When Zr2Si (I4/mcm) (at 600 K) is calculated with DFT (r2SCAN) (remark: metallic, and in good metals electrons carry most of the heat; by r2SCAN, their part is 36 W/(m K) at 300 K; the lattice part leaves out scattering by electrons, so may be too high), the phonon thermal conductivity along the a axis is 16 W/m-K, the lattice thermal conductivity along the b axis is 16 W/m-K and the c-axis lattice thermal conductivity is 17 W/m-K.
We ran r2SCAN+U on RbVS₂O₈ (#148) (T/K = 600) and found that its lattice thermal conductivity κL is 1.4 W/m-K, its phonon thermal conductivity of the isotopically pure crystal is 1.4 W/m-K, its lattice thermal conductivity at a grain size of 100 nm is 1.3 W/m-K, its phonon thermal diffusivity is 0.54 mm²/s, its constant-volume heat capacity is 2.54 MJ/(m³ K) and its mode-heat-capacity-weighted average anharmonic linewidth as a percentage of frequency is 7.0.
We ran DFT (r2SCAN) on HgBeS2 (Pna21) (at 300 K) and found that its lattice thermal conductivity κL is 1.8 W/m-K, its phonon thermal conductivity of the isotopically pure crystal is 1.8 W/m-K, its lattice thermal conductivity at a grain size of 100 nm is 1.3 W/m-K, its phonon thermal diffusivity is 1.0 mm²/s, its constant-volume heat capacity is 1.82 MJ/(m³ K) and its mode-heat-capacity-weighted average anharmonic linewidth as a percentage of frequency is 2.7.
We ran DFT (r2SCAN) on NbGaO₄ (#13) (T/K = 300) and found that its phonon thermal conductivity along the a axis is 8.2 W/m-K, its lattice thermal conductivity along the b axis is 5.2 W/m-K and its c-axis lattice thermal conductivity is 9.3 W/m-K.
When WSn₂O₅ (#14) (T/K = 600) is calculated with r2SCAN+rVV10, the lattice thermal conductivity κL is 0.86 W/m-K, the phonon thermal conductivity of the isotopically pure crystal is 0.86 W/m-K, the lattice thermal conductivity at a grain size of 100 nm is 0.81 W/m-K, the phonon thermal diffusivity is 0.36 mm²/s, the constant-volume heat capacity is 2.36 MJ/(m³ K) and the mode-heat-capacity-weighted average anharmonic linewidth as a percentage of frequency is 8.0.
We ran r2SCAN+U on 6H-A phase of NiBa₃Sb₂O₉ (T/K = 600) and found that its lattice thermal conductivity κL is 1.4 W/m-K, its phonon thermal conductivity of the isotopically pure crystal is 1.4 W/m-K, its lattice thermal conductivity at a grain size of 100 nm is 1.3 W/m-K, its phonon thermal diffusivity is 0.50 mm²/s, its constant-volume heat capacity is 2.73 MJ/(m³ K) and its mode-heat-capacity-weighted average anharmonic linewidth as a percentage of frequency is 7.1.
When WSc₂O₆ (#136) (T/K = 300) is calculated with DFT (r2SCAN), the phonon thermal conductivity along the a axis is 10 W/m-K, the lattice thermal conductivity along the b axis is 10 W/m-K and the c-axis lattice thermal conductivity is 9.5 W/m-K.
We ran DFT (r2SCAN) on OsRuSrO₆ (#149) (T/K = 300) and found that its lattice thermal conductivity κL is 5.3 W/m-K, its phonon thermal conductivity of the isotopically pure crystal is 5.3 W/m-K, its lattice thermal conductivity at a grain size of 100 nm is 3.8 W/m-K, its phonon thermal diffusivity is 2.3 mm²/s, its constant-volume heat capacity is 2.29 MJ/(m³ K) and its mode-heat-capacity-weighted average anharmonic linewidth as a percentage of frequency is 1.4.
We ran r2SCAN+rVV10 on FeRbS₂ (#15) (T/K = 600) and found that its lattice thermal conductivity κL is 1.0 W/m-K, its phonon thermal conductivity of the isotopically pure crystal is 1.0 W/m-K, its lattice thermal conductivity at a grain size of 100 nm is 0.95 W/m-K, its phonon thermal diffusivity is 0.65 mm²/s, its constant-volume heat capacity is 1.55 MJ/(m³ K) and its mode-heat-capacity-weighted average anharmonic linewidth as a percentage of frequency is 6.5.
When B2AsP (I-42d) (at 300 K) is calculated with DFT (r2SCAN), the lattice thermal conductivity κL is 260 W/m-K, the phonon thermal conductivity of the isotopically pure crystal is 270 W/m-K, the lattice thermal conductivity at a grain size of 100 nm is 41 W/m-K, the phonon thermal diffusivity is 130 mm²/s, the constant-volume heat capacity is 2.08 MJ/(m³ K) and the mode-heat-capacity-weighted average anharmonic linewidth as a percentage of frequency is 0.12.
When RuOCl₂ (#71) (T/K = 300) is calculated with r2SCAN+rVV10 (remark: These force constants put the top of the spectrum at 860 cm⁻¹, where frozen waves give 912, so the fit is doubtful), the lattice thermal conductivity κL is 45 W/m-K, the phonon thermal conductivity of the isotopically pure crystal is 50 W/m-K, the lattice thermal conductivity at a grain size of 100 nm is 24 W/m-K, the phonon thermal diffusivity is 24 mm²/s, the constant-volume heat capacity is 1.90 MJ/(m³ K) and the mode-heat-capacity-weighted average anharmonic linewidth as a percentage of frequency is 0.56.
We ran DFT (r2SCAN) on MgSiF₆ (#148) (T/K = 600) and found that its lattice thermal conductivity κL is 3.3 W/m-K, its phonon thermal conductivity of the isotopically pure crystal is 3.3 W/m-K, its lattice thermal conductivity at a grain size of 100 nm is 2.9 W/m-K, its phonon thermal diffusivity is 0.98 mm²/s, its constant-volume heat capacity is 3.38 MJ/(m³ K) and its mode-heat-capacity-weighted average anharmonic linewidth as a percentage of frequency is 3.8.
When FeSeO₄F (#2) (T/K = 300) is calculated with r2SCAN+U, the phonon thermal conductivity along the a axis is 3.5 W/m-K, the lattice thermal conductivity along the b axis is 3.4 W/m-K and the c-axis lattice thermal conductivity is 3.8 W/m-K.
When Sr₃Ge₂B₆O₁₆ (#2) (T/K = 600) is calculated with DFT (r2SCAN), the lattice thermal conductivity κL is 2.0 W/m-K, the phonon thermal conductivity of the isotopically pure crystal is 2.0 W/m-K, the lattice thermal conductivity at a grain size of 100 nm is 1.8 W/m-K, the phonon thermal diffusivity is 0.64 mm²/s, the constant-volume heat capacity is 3.18 MJ/(m³ K) and the mode-heat-capacity-weighted average anharmonic linewidth as a percentage of frequency is 3.5.
We ran DFT (r2SCAN) on GaIrFeHf (#216) (T/K = 300) and found that its lattice thermal conductivity κL is 12 W/m-K, its phonon thermal conductivity of the isotopically pure crystal is 12 W/m-K, its lattice thermal conductivity at a grain size of 100 nm is 7.8 W/m-K, its phonon thermal diffusivity is 4.3 mm²/s, its constant-volume heat capacity is 2.67 MJ/(m³ K) and its mode-heat-capacity-weighted average anharmonic linewidth as a percentage of frequency is 0.49.
We ran r2SCAN+rVV10 on ScLuRb₂S₄ (#164) (T/K = 600) and found that its lattice thermal conductivity κL is 2.0 W/m-K, its phonon thermal conductivity of the isotopically pure crystal is 2.0 W/m-K, its lattice thermal conductivity at a grain size of 100 nm is 1.6 W/m-K, its phonon thermal diffusivity is 1.2 mm²/s, its constant-volume heat capacity is 1.64 MJ/(m³ K) and its mode-heat-capacity-weighted average anharmonic linewidth as a percentage of frequency is 3.5.
We ran r2SCAN+rVV10 on YAsS3 (Ama2) (at 600 K) and found that its phonon thermal conductivity along the a axis is 0.86 W/m-K, its lattice thermal conductivity along the b axis is 0.79 W/m-K and its c-axis lattice thermal conductivity is 0.57 W/m-K.
When MnOF (#74) (T/K = 300) is calculated with r2SCAN+U, the lattice thermal conductivity κL is 10 W/m-K, the phonon thermal conductivity of the isotopically pure crystal is 10 W/m-K, the lattice thermal conductivity at a grain size of 100 nm is 7.4 W/m-K, the phonon thermal diffusivity is 4.0 mm²/s, the constant-volume heat capacity is 2.61 MJ/(m³ K) and the mode-heat-capacity-weighted average anharmonic linewidth as a percentage of frequency is 2.9.
When MgCa₂Li₄Si₂N₆ (#12) (T/K = 600) is calculated with DFT (r2SCAN), the lattice thermal conductivity κL is 4.0 W/m-K, the phonon thermal conductivity of the isotopically pure crystal is 4.1 W/m-K, the lattice thermal conductivity at a grain size of 100 nm is 3.5 W/m-K, the phonon thermal diffusivity is 1.2 mm²/s, the constant-volume heat capacity is 3.48 MJ/(m³ K) and the mode-heat-capacity-weighted average anharmonic linewidth as a percentage of frequency is 5.0.
When HfGeO₄ (#88) (T/K = 300) is calculated with DFT (r2SCAN), the phonon thermal conductivity along the a axis is 14 W/m-K, the lattice thermal conductivity along the b axis is 14 W/m-K and the c-axis lattice thermal conductivity is 9.7 W/m-K.
We ran r2SCAN+rVV10 on AuRbTe (#51) (T/K = 300) and found that its phonon thermal conductivity along the a axis is 1.0 W/m-K, its lattice thermal conductivity along the b axis is 0.38 W/m-K and its c-axis lattice thermal conductivity is 0.51 W/m-K.
When Ru₇B₃ (#186) (T/K = 600) is calculated with DFT (r2SCAN) (remark: metallic, and in good metals electrons carry most of the heat; by r2SCAN, their part is 5.3 W/(m K) at 300 K; the lattice part leaves out scattering by electrons, so may be too high), the phonon thermal conductivity along the a axis is 2.0 W/m-K, the lattice thermal conductivity along the b axis is 2.0 W/m-K and the c-axis lattice thermal conductivity is 2.4 W/m-K.
When InCr(BO3)2 (R-3) (at 600 K) is calculated with r2SCAN+U, the phonon thermal conductivity along the a axis is 10 W/m-K, the lattice thermal conductivity along the b axis is 10 W/m-K and the c-axis lattice thermal conductivity is 8.3 W/m-K.
We ran r2SCAN+rVV10 on Ba4OI6 (P63mc) (at 300 K) and found that its lattice thermal conductivity κL is 0.57 W/m-K, its phonon thermal conductivity of the isotopically pure crystal is 0.57 W/m-K, its lattice thermal conductivity at a grain size of 100 nm is 0.47 W/m-K, its phonon thermal diffusivity is 0.55 mm²/s, its constant-volume heat capacity is 1.03 MJ/(m³ K) and its mode-heat-capacity-weighted average anharmonic linewidth as a percentage of frequency is 2.9.